With PBE, we obtain for V3B4As2 in P-3m1, No. 164 an energy of formation of -0.56 eV/atom.
Calculations on Al2PbAs2S in P63mc with r2SCAN yield an energy of formation of -0.61 eV/atom.
With the RPA on formation and cohesion (on PBEsol's orbitals), we obtain for Sn2Ru5Mg2Sb in C2/m, No. 12 (remark: from white Sn) a formation energy by the RPA of -0.21 eV per atom.
With HSE06, we obtain for ordered AuI0.5Cl0.5 in Cmm2, No. 35 a calculated band gap of 2.04 eV.
With HSEsol, we obtain for Al2ZnSe4 in Amm2, No. 38 a calculated band gap of 1.99 eV. Measurements on Al2ZnSe4 (phase not stated) find a band gap of 3.68 eV (single crystal, 10 K, direct, A exciton series limit, E||c, excitonic reflection spectra).
Calculations on In2ZnBr4 in P2_1, No. 4 with r2SCAN+rVV10 yield a net moment of 0.00 μB/atom.
Calculations on InAg2Ti6 in I4/mmm, No. 139 (NSP calculation) with r2SCAN yield an energy of formation of -0.09 eV/atom.
With r2SCAN+rVV10, we obtain for Tl2NaO2Cl3 in Pmmn, No. 59 a density of 5.50 g/cm³, an energy above competing phases of 23 meV/atom and a cohesive energy of 3.11 eV/atom.
Calculations on CrInSrO4 in Pnma, No. 62 with r2SCAN yield a density of 6.23 g/cm³, an energy above competing phases of 56 meV/atom and a cohesive energy of 5.13 eV/atom.
Calculations on GeReO4 in I4_1md, No. 109 with HSE06 yield a calculated band gap of 1.22 eV.
Calculations on Zr2ScSi2 in P4/mbm, No. 127 with r2SCAN yield a density of 5.01 g/cm³, an energy above competing phases of 21 meV/atom, a cohesive energy of 5.82 eV/atom and a states at Fermi level of 0.66 per eV per atom.
Calculations on Ni4ZrP2 in P4_2/mnm, No. 136 with r2SCAN yield a density of 7.64 g/cm³, an energy above competing phases of -21 meV/atom, a cohesive energy of 5.29 eV/atom and a states at Fermi level of 0.82 per eV per atom.